| Formula | Space group | System | Functional | Remark | Result | lab value |
|---|---|---|---|---|---|---|
| Cs2SCl2Br4 | I4/mmm | - | WC | - | theoretical smallest direct gap 2.056 eV | - |
| Na4GaBr5 | C2/m | - | OFR2 | - | theoretical smallest direct gap 3.740 eV | - |
| Sr2Sc2O5 | C2/m | - | HSE06 | - | theoretical smallest direct gap 5.293 eV | - |
| Ba6ZrO8 | Fm-3m | - | WC | - | theoretical smallest direct gap 2.654 eV | - |
| karrooite (MgTi2O5) | Cmcm | +1.6% biaxial strain in the (010) plane | HSE06 | - | theoretical smallest direct gap 4.488 eV | unstrained MgTi2O5 (pseudobrookite, Cmcm): band gap = 3.4 eV |
| SrSnZr2O6 | R3 | at a pressure of 16 GPa | HSE06 | - | theoretical smallest direct gap 3.797 eV; hole mass (harmonic mean over directions) 2.014 m_e | - |
| Mg3Hg3Se2Te4 | P3m1 | - | LDA | doubtful: the gap is so narrow that the bands may be crossed or inverted | theoretical smallest direct gap 0.126 eV | - |
| PbGaBO4 | Pnma | - | B3LYP | - | theoretical smallest direct gap 4.945 eV | - |